DFT results

Compound, Space group, System, Theory, Remark, Result, experiment
C18H16Cl2N4O2Te2, #2, -, HSE06+D3, -, computed smallest direct gap 2.395 eV; hole mass (harmonic mean over directions) 2.525 m_e, -
Sr2MgO2I2, C2/m, -, HSE, -, computed smallest direct gap 4.781 eV, -
Se5 Te1 Zr3, #146, -, TM, -, computed smallest direct gap 0.924 eV, -
gamma-magnesium dihydride, -, +0.8% axial strain in the [010] direction, PBE0, -, computed smallest direct gap 5.688 eV, -
C6H4BCl3N2Se, #12, pressure: 3 GPa, TASK, -, computed smallest direct gap 1.750 eV, -
C10H8As3O6V, #5, -, DSH, -, computed smallest direct gap 3.759 eV, -
tetragonal zircon BiVO4, I41/amd, -, PBE0, -, computed smallest direct gap 4.460 eV, -
BaSrZr2O6, R3m, at 5 GPa, HISS+SOC, -, computed smallest direct gap 5.735 eV, -
Bi1 O6 Y3, #148, -, M06-SX, -, computed smallest direct gap 4.098 eV, -
HfPt2S3Se3, P3m1, -, HSE06+D3(BJ), -, computed smallest direct gap 1.541 eV, -
C6H2Ga2Cl2O4, #2, -0.8% axial strain in the [100] direction, rVV10, -, computed smallest direct gap 1.229 eV, -
Br1 Ca4 H1 N2, #166, -, LC-ωPBE, "doubtful: differences from other cells or methods may come from unequal k-meshes, smearings or other settings", computed smallest direct gap 9.068 eV, -
Mg1 Rh2 S4, #227, in the MnRh2S4 lattice, GW (G0W0@HSE06), -, computed smallest direct gap 2.054 eV, -
Ge1 Hf1 O8 Zr2, #65, -, HSE, -, computed smallest direct gap 4.000 eV, -
K4AuH3, Fmmm, -, LDA, -, computed smallest direct gap 2.004 eV, -
BaCF, C2/m, +3% shear strain between [100] and [010], HSE, -, computed smallest direct gap 4.759 eV; energy relative to the unstrained cell 1.256 meV/atom; shear stress 0.632 GPa, -
C2 Ca1 F6 O6 S2, #148, -1.2% (0001) biaxial strain, HSE06+D3(BJ), -, computed smallest direct gap 8.893 eV, -
In1 O3 Si1, #162, -2% axial strain in the [1-100] direction, evGW0@r2SCAN, -, computed smallest direct gap 4.681 eV, -
Hg1 S1 Se3 Zn3, #6, -, GGA-PBEsol, -, computed smallest direct gap 0.490 eV, -
anatase titanium(IV) oxide, #141, +2% (001) biaxial strain, B3LYP, -, computed smallest direct gap 4.213 eV, "unstrained TiO2 (anatase, I41/amd): smallest direct gap 3.5 eV"
H4 Pb1, #15, pressure: 2 GPa, DD-r2SCANH, -, computed smallest direct gap 5.945 eV, -
Hf3TiO8, I-42m, -, AM05, -, computed smallest direct gap 3.596 eV, -
Hf1 S6 Se2 Sn3, #156, -3% (10-10) biaxial strain, HSE06+D3, -, "computed smallest direct gap 1.459 eV; energy relative to the unstrained cell 11.72 meV/atom; mean in-plane stress, positive in tension -2.642 GPa", -
Br3 Cu1, #166, in the AgBr3 lattice, HSE, -, computed smallest direct gap 0.763 eV, -